* reaction dmbd* + O* → CH3C(CH)C(CH2)CH3* + OH* on Ru(10-11), dmbd: 2,3-dimethylbutadiene: optB88-vdW//rev-vdW-DF2 (remark: not checked against measurements) surface reaction energy ΔE, each adsorbate in its own cell 0.28 eV